Simulation summary

The reaction Ge-Ge + H2 → Ge-H + H-Ge of one molecule with one Ge-Ge bond in amorphous GeSe (at one 2.5 Å bond picked for a low product, with the attacked Ge bonded to 3 Se and 1 Ge, and the leaving Ge to 4 Ge at angles of 82°, 107° and 112° to the bond, at the transition state) was studied in r2SCAN+rVV10 (remark: a learned potential made the glass), where its imaginary wavenumber ν̃‡ with the spectator glass atoms fixed equals 665 cm-1, its distance between the attacked and leaving Ge atoms equals 3.19 Å, its distance of the molecule's attacking hydrogen atom from the attacked germanium atom equals 1.99 Å, its distance of the transferred hydrogen from the incoming molecule's attacking hydrogen equals 0.84 Å and its distance between the leaving Ge and the transferred H equals 2.21 Å.
Within r2SCAN+rVV10, the reaction S-S + HBr → S-Br + H-S of one molecule with one S-S bond in glassy GeS₂ (at one 2.06 Å bond picked as typical, with the attacked S bonded to 2 S, and the leaving S to 1 S and 1 Ge at an angle of 96° to the bond, at the transition state) (remark: a learned potential made the glass) is found to have an imaginary wavenumber ν̃‡ with the spectator glass atoms fixed of 13 cm-1, a distance between the attacked and leaving S atoms of 2.49 Å, an internuclear distance r between the attacked sulfur and the bromine of the attacking molecule of 2.58 Å, an internuclear distance r from the transferred H to the Br of the attacking molecule of 4.08 Å and a distance between the leaving S and the transferred H of 1.35 Å.
Within r2SCAN+rVV10, the reaction Si-N + HCl → Si-Cl + H-N of one molecule with one Si-N bond in silicon-rich hydrogenated amorphous silicon nitride (SiN:H) with 13% H (modelled as Si52N56H16) (at one 1.75 Å bond picked as typical, with the attacked Si bonded to 1 H and 3 N, and the leaving N to 3 Si at angles of 108° and 133° to the bond, at the transition state) (remark: the glass is a bond-switching model; the highest of 2 saddles) is found to have an imaginary wavenumber ν̃‡ with the spectator glass atoms fixed of 1087 cm-1, an internuclear distance r between the attacked silicon and the leaving nitrogen of 1.83 Å, an internuclear distance r between the attacked silicon and the chlorine of the attacking molecule of 3.06 Å, an internuclear distance r from the transferred H to the Cl of the attacking molecule of 1.59 Å and a distance between the leaving N and the transferred H of 1.37 Å.
The reaction Al-O + H2 → Al-H + H-O of one molecule with one Al-O bond in amorphous Zr2Al2O7 (at one 1.81 Å bond picked for a low transition state, with the attacked Al bonded to 5 O, and the leaving O to 1 Al and 2 Zr at angles of 101° and 125° to the bond, at the transition state) was studied in r2SCAN+rVV10 (remark: a learned potential made the glass; other bonds change too; the attacked bond doesn't fully break), where its imaginary wavenumber ν̃‡ with the spectator glass atoms fixed equals 917 cm-1, its internuclear distance r between the attacked aluminum and the leaving oxygen equals 1.89 Å, its distance of the molecule's attacking hydrogen atom from the attacked aluminum atom equals 2.13 Å, its distance of the transferred hydrogen from the incoming molecule's attacking hydrogen equals 1.09 Å and its distance between the leaving O and the transferred H equals 1.18 Å.
The reaction Ta-N + H2 → Ta-H + H-N of one molecule with one Ta-N bond in glassy Ta₃N₅ (at one 2.2 Å bond picked for a low transition state and for a low product, with the attacked Ta bonded to 6 N, and the leaving N to 3 Ta at angles of 94° and 172° to the bond, at the transition state) was studied in r2SCAN+rVV10 (remark: a learned potential made the glass; the attacked bond doesn't fully break), where its imaginary wavenumber ν̃‡ with the spectator glass atoms fixed equals 678 cm-1, its internuclear distance r between the attacked tantalum and the leaving nitrogen equals 2.32 Å, its distance of the molecule's attacking hydrogen atom from the attacked tantalum atom equals 2.06 Å, its distance of the transferred hydrogen from the incoming molecule's attacking hydrogen equals 0.91 Å and its distance between the leaving N and the transferred H equals 1.50 Å.
The reaction C=C + NH3 → C(NH2)-CH of one molecule with one C=C bond in hydrogenated amorphous carbon (a-C:H) with 36% H (modelled as C96H54) (at one 1.35 Å bond picked for a low transition state and for a low product, with the attacked C bonded to 1 H and 2 C, and the double bond's other C to 1 H and 2 C at angles of 118° and 126° to the bond, at the transition state) was studied in r2SCAN+rVV10 (remark: the glass is a bond-switching model), where its imaginary wavenumber ν̃‡ with the spectator glass atoms fixed equals 1003 cm-1, its distance from the attacked C to the double bond's other C equals 1.53 Å, its internuclear distance r between the attacked carbon and the nitrogen of the attacking molecule equals 1.55 Å, its internuclear distance r from the transferred H to the N of the attacking molecule equals 1.15 Å and its distance from the double bond's other C to the transferred H equals 1.71 Å.
Within r2SCAN+rVV10, the reaction Ga-O + NH3 → Ga-NH2 + H-O of one molecule with one Ga-O bond in amorphous Ga2O3 (at one 1.84 Å bond picked as typical, with the attacked Ga bonded to 4 O, and the leaving O to 3 Ga at angles of 114° and 114° to the bond, at the transition state) (remark: a learned potential made the glass; other bonds change too; the attacked bond doesn't fully break) is found to have an imaginary wavenumber ν̃‡ with the spectator glass atoms fixed of 910 cm-1, an internuclear distance r between the attacked gallium and the leaving oxygen of 1.87 Å, an internuclear distance r between the attacked gallium and the nitrogen of the attacking molecule of 2.34 Å, an internuclear distance r from the transferred H to the N of the attacking molecule of 1.43 Å and a distance between the leaving O and the transferred H of 1.13 Å.
The reaction Si-O + HCl → Si-Cl + H-O of one molecule with one Si-O bond in regular-density glassy SiO₂ (structure created by bond switching) (TS structure for a 1.62 Å scissile bond chosen as representative, where the attacked silicon has 4 O ligands and the leaving oxygen binds 2 Si at 156° to the bond) was studied in r2SCAN+rVV10 (remark: the glass is a bond-switching model; the attacked bond doesn't fully break), where its imaginary wavenumber ν̃‡ with the spectator glass atoms fixed equals 384 cm-1, its internuclear distance r between the attacked silicon and the leaving oxygen equals 1.84 Å, its internuclear distance r between the attacked silicon and the chlorine of the attacking molecule equals 2.34 Å, its internuclear distance r from the transferred H to the Cl of the attacking molecule equals 2.76 Å and its distance between the leaving O and the transferred H equals 0.98 Å.
Within r2SCAN+rVV10, the reaction Ga-O + CH3OH → Ga-OCH3 + H-O of one molecule with one Ga-O bond in glassy InGaZnO₄ (transition state at one 1.84 Å bond chosen for its low TS energy, attacked Ga coordinated by 4 O, leaving O by 3 Ga at 114° and 152° to that bond) (remark: a learned potential made the glass; other bonds change too; the attacked bond doesn't fully break; a higher saddle may lie on the way) is found to have an imaginary wavenumber ν̃‡ with the spectator glass atoms fixed of 244 cm-1, an internuclear distance r between the attacked gallium and the leaving oxygen of 1.94 Å, an internuclear distance r between the attacked gallium and the oxygen of the attacking molecule of 2.48 Å, an internuclear distance r from the transferred H to the O of the attacking molecule of 1.20 Å and a distance between the leaving O and the transferred H of 1.21 Å.
The reaction Si-CH3 + CH3OH → Si-OCH3 + CH4 of one molecule with one Si-CH3 bond in hydrogenated amorphous silicon carbide (a-SiC:H, 42 at.% H, Si₄₀C₄₄H₆₀ cell) (site: 1.89 Å Si–C bond (typical), attacked Si CN 4 (C), leaving C with 3 H and 1 Si neighbours at 111°, 111° and 112° to the bond, transition state) was studied in r2SCAN+rVV10 (remark: the glass is a bond-switching model), where its imaginary wavenumber ν̃‡ with the spectator glass atoms fixed equals 913 cm-1, its internuclear distance r between the attacked silicon and the leaving carbon equals 2.48 Å, its internuclear distance r between the attacked silicon and the oxygen of the attacking molecule equals 2.01 Å, its internuclear distance r from the transferred H to the O of the attacking molecule equals 1.13 Å and its distance between the leaving C and the transferred H equals 1.43 Å.
Within r2SCAN+rVV10, the reaction Ge-Se + H2 → Ge-H + H-Se of one molecule with one Ge-Se bond in glassy GeSe₂ (at a single Ge–Se bond (length 2.4 Å) picked for a low-lying product, the Ge attacked having 4 Se bonded and the Se leaving having 2 Ge, angled 79° to the bond, TS) (remark: a learned potential made the glass) is found to have an imaginary wavenumber ν̃‡ with the spectator glass atoms fixed of 5 cm-1, an internuclear distance r between the attacked germanium and the leaving selenium of 3.94 Å, a distance of the molecule's attacking hydrogen atom from the attacked germanium atom of 2.84 Å, a distance of the transferred hydrogen from the incoming molecule's attacking hydrogen of 0.76 Å and a distance between the leaving Se and the transferred H of 2.61 Å.
The reaction Si-H + CH3OH → Si-OCH3 + H2 of one molecule with one Si-H bond in hydrogenated amorphous silicon, with 10% H (modelled as H12Si108) (at one 1.49 Å bond picked as typical, with the attacked Si bonded to 1 H and 3 Si, and the leaving H to 1 Si, at the transition state) was studied in r2SCAN+rVV10 (remark: a learned potential made the glass), where its imaginary wavenumber ν̃‡ with the spectator glass atoms fixed equals 971 cm-1, its internuclear distance r between the attacked silicon and the leaving hydrogen equals 1.70 Å, its internuclear distance r between the attacked silicon and the oxygen of the attacking molecule equals 1.91 Å, its internuclear distance r from the transferred H to the O of the attacking molecule equals 1.36 Å and its internuclear distance r between the leaving and transferred H atoms equals 0.93 Å.